r²SCAN run on Li6PbCd2O6 in R-3 finished: volume = 10.8 Å3/atom
r²SCAN+rVV10 run on Y₄SbAs₃ in Pm3̄m finished: E_form = -1.68 eV atom⁻¹